DFT results

Formula & Symmetry & Functional & Result \\
\hline
AuNa₂Sb & Cmcm & r2SCAN+rVV10 & electron m* (∥ c) 0.10 m0; electron effective mass along a 0.64 m0; electron effective mass along b 0.85 m0 \\
barium platinate & C2/m & DFT-r2SCAN & conduction-band effective mass at 14° from the normal to the (001) plane 0.54 m0; me* at 14° from a 4.5 m0; electron effective mass along b 5.4 m0 \\